DFT results

Crystal & Method & Remark & Barrier height from the adsorbed reactant to the transition state [eV] \\
\hline
Si-transfer step from adsorbed SiOH to the Mo(111) surface, SiOH* → OH* + Si* & r2SCAN+rVV10//rev-vdW-DF2 & the same calculation in rev-vdW-DF2 missed its lab check & 0.31 \\